Computed values

We ran r2SCAN+rVV10 on rev-vdW-DF2 geometries on an ordered monolayer of the phosphonic acid C8H19O3P (R-PO(OH)2 → RPO3H* + ½ H2, R = octyl) on adsorbate-free Cu(111) surface (Γ = 5.21 molecules nm⁻², 2/cell) (remark: not checked against measurements) and found that its reaction energy per molecule (from the uncoated surface and the gas, negative if favourable) is -2.19 eV and its work function of the uncoated surface is 4.95 eV.